{"formula": "amorphous SiO2 with 4.1 OH per nm²", "case": "tetrakis(dimethylamido)hafnium adsorbed on a full inhibitor layer of 2,2,6,6-tetramethyl-3,5-heptanedione (enol) (bound by Hthd + OH* → C11H19O2* + H2O; 1.4 per nm²), less one molecule per cell,, 1.45 nm² cell", "xc": "r2SCAN+rVV10", "remark": "one patch of a glass that a learned potential made; the slab has a lower form", "closest Hf···O contact, Hf of the molecule to O of the surface [angstrom]": 2.44, "precursor Hf height relative to the top of the undisturbed layer (highest heavy atom) [angstrom]": -1.3, "net Bader charge of the adsorbed molecule [e]": 0.02}
{"formula": "amorphous MoO3 with 4.1 OH per nm² (a model of molybdenum's native oxide)", "case": "tetrakis(dimethylamido)hafnium adsorbed on a full inhibitor layer of (dimethylamino)trimethylsilane (bound by SiMe3(NMe2) + H* → SiC3H9* + C2H7N; 2.7 per nm²), less one molecule per cell,, 1.46 nm² cell", "xc": "r2SCAN+rVV10", "remark": "one patch of a glass that a learned potential made", "closest Hf···O contact, Hf of the molecule to O of the surface [angstrom]": 2.18, "precursor Hf height relative to the top of the undisturbed layer (highest heavy atom) [angstrom]": -0.8, "net Bader charge of the adsorbed molecule [e]": 0.94}
{"formula": "wurtzite CoO(0001) with 5.7 bridging OH per nm² (a model of native cobalt oxide)", "case": "HfCl4 adsorbed, 1.40 nm² cell", "xc": "r2SCAN+rVV10", "remark": "includes a rearrangement of the surface", "closest Hf···O contact, Hf of the molecule to O of the surface [angstrom]": 1.82, "closest Cl···Co contact, Cl of the molecule to Co of the surface [angstrom]": 2.33, "closest Cl···H contact, Cl of the molecule to H of the surface [angstrom]": 2.20, "maximum Hf-Cl bond strain in the molecule on adsorption [%]": 12, "net Bader charge of the adsorbed molecule [e]": -0.29}
{"formula": "amorphous Ta2O5 with 4.7 OH/nm²", "case": "HfCl4 adsorbed, 1.27 nm² cell", "xc": "r2SCAN+rVV10", "remark": "one patch of a glass that a learned potential made; the slab has a lower form", "closest Hf···O contact, Hf of the molecule to O of the surface [angstrom]": 2.13, "closest Cl···Ta contact, Cl of the molecule to Ta of the surface [angstrom]": 2.62, "closest Cl···H contact, Cl of the molecule to H of the surface [angstrom]": 2.24, "maximum Hf-Cl bond strain in the molecule on adsorption [%]": 11, "net Bader charge of the adsorbed molecule [e]": -0.06}
{"formula": "amorphous WO3, OH coverage 4.1 nm⁻² (native WOx model)", "case": "trichloro(cyclopentadienyl)hafnium adsorbed, 1.46 nm² cell", "xc": "r2SCAN+rVV10", "remark": "one patch of a glass that a learned potential made", "closest Hf···O contact, Hf of the molecule to O of the surface [angstrom]": 2.19, "closest Cl···H contact, Cl of the molecule to H of the surface [angstrom]": 2.11, "maximum Hf-Cl bond strain in the molecule on adsorption [%]": 5, "net Bader charge of the adsorbed molecule [e]": 0.05}